DFT results

Co$_{2}$FeMn [I$\bar{4}$m2], $\mathrm{Ni_{Co}}$ defect (site 2 of 2), 10% Ni-doped / PBEsol+DMFT / maximum PM-phase persistent d-shell moment 1.590 μ_B / maximum equal-time d-shell moment 2.544 μ_B
Pb$_{3}$GeSi$_{14}$C$_{2}$ [Pm] / PET-MAD-S 1.6 (machine-learned potential) / shear modulus (VRH average) 42.95 GPa / Young's modulus (Voigt–Reuss–Hill average) 108.5 GPa / maximum phonon frequency at Γ (simulation cell) 751.3 cm⁻¹ / mixing enthalpy with respect to R3m Ge$_{2}$Si$_{7}$C and R3m Pb$_{2}$Si$_{7}$C 32.68 meV/atom / Hill-averaged Poisson ratio 0.264 / polycrystalline longitudinal sound velocity 5.495 km/s
Rb2GeBr2I2 [I4/mmm] / HSE06 / volume 40.3 Å^3/atom
epsilon-VPO5 [Cc], Si substituting for P, 1 in 4 / HSE06 / theoretical largest spacing between adjacent energy levels near the Fermi level 2.749 eV / theoretical energy gap between occupied and unoccupied states 0.216 eV / total spin moment per cell 1 μ_B / largest local magnetic moment (spin contribution) 0.243 μ_B
CdI2-type tin diselenide / HSE06 / theoretical largest spacing between adjacent energy levels near the Fermi level 1.336 eV / theoretical energy gap between occupied and unoccupied states 1.336 eV; vs lab value: band gap = 1.02 eV
LiIrF6 [R-3], Na substituting for Li, 1 in 4 / MS0 (remark: doubtful: the cells may differ in a second way, such as a distortion that only some of them made, so their differences needn't come from the stated change) / density of states N(E) averaged over approximately E$_{F}$ ± 0.4 eV 0.380 states/eV per atom
CrCoCu$_{2}$O$_{4}$ [C2/m], $\mathrm{N_{O}}$ defect (next to 3 Co and 1 Cu), site fraction 1/16 / PBEsol / substitution energy E$_{sub}$ 2.54 eV
InScY$_{6}$N$_{8}$ [P2/m], neutral $\mathrm{In_{Y}}$ defect (site 3 of 4), relative to the pure elements, supercell of 32 atoms / MACE-MPA-0 (machine-learned potential) / defect formation energy 4.13 eV
In3Ga5P7As [Pmm2], Zn substituting for Ga (site 4 of 5), 1 in 10 / HSE06 (remark: doubtful: it includes the strain energy of another functional's geometry) / substitution energy E$_{sub}$ 1.09 eV
SnCuNi$_{4}$ [C2/m], (100) surface, 11.5 Å thick / r2SCAN / density of states N(E) averaged over approximately E$_{F}$ ± 0.2 eV 1.045 states/eV per atom
Mg$_{4}$Ge$_{2}$SnSiN$_{8}$ [C2] / LDA / conduction-band effective mass 0.25 m_0
NiPdGe [P4/nmm], $\mathrm{As_{Ge}}$ defect, site fraction 1/8 / r2SCAN / cell length a 3.628 Å / unit-cell edge length c 6.182 Å / average of the 9 shortest interatomic distances from the doping site 2.512 Å / volumetric strain based on volume per atom 0.516 %
VMo$_{2}$O$_{6}$ [P4$_{2}$/mnm], (001) surface, 12.5 Å thick / AM05 / theoretical VBM–CBM gap 0.00 eV
CoK$_{5}$PoO$_{2}$ [P4/mmm], $\mathrm{Bi_{Po}}$ defect, site fraction 1/4 / r2SCAN / total spin moment per cell 9 μ_B / largest local magnetic moment (spin contribution) 1.901 μ_B
Sn$_{3}$VS$_{3}$Se$_{5}$ [Pm], sheet, 1 layer thick / r²SCAN+D3(BJ) / magnetic moment per atom 0.08 μ_B/atom
Ca$_{2}$SnO$_{4}$ (calcium orthostannate) [Pbam], $\mathrm{Pb_{Sn}}$ defect, site fraction 1/4 / HISS / theoretical largest spacing between adjacent energy levels near the Fermi level 4.558 eV / theoretical energy gap between occupied and unoccupied states 4.558 eV; vs lab value: undoped Ca2SnO4 (Pbam): band gap = 5.05 eV